PBEsol run on orthorhombic CaGa2Se2Te2 in Cccm finished: electron effective mass = 0.31 electron masses
optB88-vdW run on rhombohedral Al4BAs5 in R3m finished: electron effective mass = 0.08 electron masses